Computed values

Crystal  Symmetry  lab value  Theory  Remark  Result
NpFe2Si2  I4/mmm  -  r²SCAN  -  CIELAB lightness 74; CIELAB red-green coordinate a* 3; CIELAB b* (+ yellow, − blue) 2; CIE 1976 a,b chroma 4
RbBiZnO3  P21/m  -  r2SCAN with spin–orbit coupling  -  spin-orbit-induced spin splitting in the valence band 0.00 meV; VB spin-splitting coefficient α 0.00 eV Å; SOC-induced conduction-band spin splitting 0.00 meV; spin-splitting strength α in the conduction band 0.00 eV Å
SrLaIr  P21/m  -  r²SCAN  -  single-crystal elastic constant C46 5.5 GPa
LiMnAs  P4/nmm  density 4.02 g/cm³ (LiMnP type, measured density)  r²SCAN  -  formation energy relative to the convex hull 0.0 meV atom⁻¹; cohesive energy (E_coh) 3.27 eV per atom; theoretical density 4.17 g/cm³
RbNa4Ag3F12  Im-3  -  r²SCAN  -  EFG asymmetry parameter η at the Ag site 0.21; electric field gradient Vzz at F 13.8 ×10²¹ V/m²; EFG asymmetry parameter η at the F site 0.07
Pt2Te3S  C2/m  -  r2SCAN+rVV10  -  interband ε2 averaged over 800–2500 nm 13
BaMgSnAs2  Cmc21  -  r2SCAN+rVV10 shifted to the HSE06 gap  -  n(0) 3.10; electronic part of the relative permittivity (εel) 9.61; index of refraction at 589 nm 3.71; long-wavelength birefringence 0.134; birefringence value (Δn) at λ = 589 nm 0.389; energy at which direct absorption first reaches 1 per micrometre 1.57 eV
Y2O2(CO3) (yttrium oxycarbonate)  C2/c  -  HSE06  -  computed smallest direct band-gap energy Eg,dir 6.16 eV; computed Eg (with SOC) 6.16 eV
Ba2TeSe3  Immm  -  r2SCAN+rVV10  -  interband imaginary permittivity ε″ at 0.5 eV 0.01; interband imaginary permittivity ε″ at 0.75 eV 0.03; interband imaginary permittivity ε″ at 1 eV 0.19; interband imaginary permittivity ε″ at 1.25 eV 0.34; interband imaginary permittivity ε″ at 1.5 eV 1.3; interband imaginary permittivity ε″ at 2 eV 1.1
Cr2MnAl  P4mm  -  r²SCAN  -  ratio of absorption cross-section to particle volume for a small sphere suspended in water at wavelengths of 400 to 700 nm 10 μm²/μm³; ratio of absorption cross-section to particle volume for a small sphere suspended in water at wavelengths of 700 to 1350 nm 4.9 μm²/μm³
K6Be8O11  P-1  -  r2SCAN shifted to the HSE06 gap  -  energy at which direct absorption first reaches 1 per micrometre 5.61 eV; computed E_onset − Eg 0.39 eV; energy at which direct absorption first reaches 10 per micrometre 7.09 eV; linear absorption coefficient (direct transitions, 589 nm) 0.00 per μm; photovoltaic efficiency limit of a 0.5 μm film from direct optical transitions 0.0 %
Sr2Pd2ZnGa  Ibam  -  r²SCAN  -  NN Pd–Ga separation 2.56 Å; NN Pd–Zn separation 2.61 Å; NN Sr–Zn separation 3.25 Å
Na2PaCl6  P42/mnm  -  r2SCAN+rVV10  -  μ0M 0.046 T
Mg5BiSb2  Immm  -  r2SCAN+rVV10  -  DOS at the Fermi level (SOC included) 0.20 per eV per atom
CaFeCoC2  I-4m2  -  r²SCAN  -  interband imaginary permittivity ε″ at 3 eV 8.9; interband imaginary permittivity ε″ at 5 eV 9.1
CaPt2Zn2  I4/mmm  -  r²SCAN  -  electric field gradient Vzz at Ca 1.04 ×10²¹ V/m²; EFG asymmetry parameter η at the Ca site 0.00; Ca quadrupolar coupling magnitude 1.02 MHz; Ca NQR frequency ν_NQR (highest line) 0.219 MHz
Y2AgAu  Fm-3m  -  r²SCAN  -  DOS at the Fermi level (SOC included) 0.50 per eV per atom
Zr12TiZn3  P4/mmm  -  r²SCAN  -  real part of the dielectric function at 633 nm -7.2; imaginary relative permittivity (2nk) at 633 nm 22
CaCoAs  P4/nmm  -  r²SCAN  -  pressure coefficient of the band gap dE_g/dP -14.3 meV/GPa; computed band gap volume deformation potential 0.93 eV; computed derivative of the smallest direct gap with respect to ln V 0.87 eV; relative change in magnetic moment per unit volumetric strain, (dM/M)/(dV/V) 0.47; modulus of hydrostatic compression 64.9 GPa
C16H28Co2N2O22P4  P-1  -  r2SCAN+rVV10  -  2p-projected electron count per N site in the occupied bands 3.0; centroid of the occupied N 2p PDOS (E_VBM = 0) -7.71 eV; 1s-projected electron count per H site in the occupied bands 0.5; centroid of the occupied H 1s PDOS (E_VBM = 0) -7.93 eV; 3d-projected electron count per Co site in the occupied bands 7.2; centroid of the occupied Co 3d PDOS (E_VBM = 0) -1.79 eV
La(SH)3  P63/m  -  r2SCAN with spin–orbit coupling  -  spin-orbit-induced spin splitting in the valence band 0.00 meV; VB spin-splitting coefficient α 0.00 eV Å; SOC-induced conduction-band spin splitting 0.00 meV; spin-splitting strength α in the conduction band 0.00 eV Å
Fe2CrO5  Cmcm  -  r2SCAN+U  -  mean Bader basin volume V_Bader of Fe 7.9 Å³; mean Bader basin volume V_Bader of Cr 7.1 Å³; mean Bader basin volume V_Bader of O 13.2 Å³
HfZrCu6  R-3  -  r²SCAN  -  bare intraband plasma frequency ħω_p 3.84 eV; smallest principal Drude plasma energy ħω_p 3.59 eV; position of the lowest plasmon resonance 14.02 eV; αs (opaque sample) 46 %; visible light transmittance of a 10 nm film 21 %; hyperbolic window width 0.00 eV
Zr2CuGa3  Fmmm  -  r²SCAN  -  plasma frequency 3.29 eV; √⟨v_F²⟩ 4.39 ×10⁵ m/s; resistivity–mean free path product (ρλ) 21.7 ×10⁻¹⁶ Ω m²; minimum plasma energy ħω_p 2.47 eV; Drude plasma energy (maximum over directions) 4.40 eV; product of bulk resistivity and mean free path (ρ0λ) along the optimal axis 13.5 ×10⁻¹⁶ Ω m²
LaFe2Ge2  I4/mmm  -  r²SCAN  -  bare intraband plasma frequency ħω_p 3.63 eV; smallest principal Drude plasma energy ħω_p 3.49 eV; position of the lowest plasmon resonance 15.09 eV; αs (opaque sample) 49 %; visible light transmittance of a 10 nm film 31 %; hyperbolic window width 0.00 eV
TmBi2O4Br  P4/mmm  -  r2SCAN shifted to the HSE06 gap  -  n(0) 2.27; electronic part of the relative permittivity (εel) 5.15; index of refraction at 589 nm 2.36; long-wavelength birefringence 0.079; birefringence value (Δn) at λ = 589 nm 0.079; energy at which direct absorption first reaches 1 per micrometre 3.07 eV
Ta7Nb5  Cmmm  -  r²SCAN  -  hyperbolic window width 0.00 eV; interband ε2 averaged over 800–2500 nm 12
Y4PI5  C2/m  -  r2SCAN+rVV10  -  NN Y–P separation 2.63 Å; NN Y–I separation 3.07 Å
In2SiF6  Fmmm  -  r2SCAN+rVV10  -  hole effective mass along c 0.49 m_e; mh* (∥ a) 0.72 m_e; m*h,b 5.9 m_e
Ni4ZnSb  C2/m  -  r²SCAN  metallic, and in good metals electrons carry most of the heat  B/G 3.46; longitudinal sound velocity vL 5.08 km s⁻¹; transverse elastic wave velocity vt 2.32 km s⁻¹; average acoustic velocity 2.62 km s⁻¹; T_Debye 337 K; κph,min 1.0 W/m-K
Ca5YSe6  C2/m  -  r2SCAN+rVV10  -  mean Bader basin volume V_Bader of Ca 13.7 Å³; mean Bader basin volume V_Bader of Y 15.9 Å³; mean Bader basin volume V_Bader of Se 36.3 Å³
Tutton salt K2Ni(SeO4)2·6H2O  -  -  r2SCAN+U  -  formation energy from the elements -1.2 eV per atom